BaZn2Si2 (101) (No. 139), a half-occupied layer of Ba termination above Zn by r2SCAN -> surface energy 0.84 J/m²
Mg6SeS5 (10-1) (No. 12), Mg6SeS5 termination above Mg6SeS5 by r2SCAN -> surface energy 0.47 J/m²
ZrAu2 (I4/mmm), (101) surface, ending in Au over Zr by r2SCAN -> surface energy 1.80 J/m²
Ba4CaS5 (10-17) (No. 166), a half-occupied layer of S termination above Ba, S, Ba, S and Ca by r2SCAN+rVV10 -> surface energy 0.62 J/m²
ilmenite-type MgGeO3 (R-3), (0001) surface, ending in Mg over 3 O by r2SCAN -> surface energy 1.14 J/m²
Ir2Al9 (010) (No. 14), Al termination above Al by r2SCAN -> surface energy 1.59 J/m²
Ag2ZnP2O7 (P42/mnm), (100) surface, ending in AgO2 over AgP2O2 by r2SCAN -> surface energy 0.85 J/m²
Ca(H2PO4)2·H2O (001) (No. 2), H termination above H and O by r2SCAN+rVV10 -> surface energy 0.41 J/m²
CsCl-type YbRh (100), a half-occupied layer of Rh termination above Yb by r2SCAN -> surface energy 1.85 J/m²
La2MgO4 (010) (No. 64), O termination above La by r2SCAN -> surface energy 1.15 J/m²
RbMnF4·H2O (11-1) (No. 15), H termination above Rb by r2SCAN+U -> surface energy 0.25 J/m²
Y2IrGe2 (001) (No. 12), YGe termination above YIr by r2SCAN -> surface energy 1.14 J/m²